Calculated properties

DFT-HSE06 predicts that monoclinic Cu2Al2SeS3 [C2] has an electronic permittivity of 5.69, a refractive index of 2.39, a birefringence of 0.020, a reflectance below the gap of 0.167 and an electronic polarisability of 22.3 Å³ per formula unit.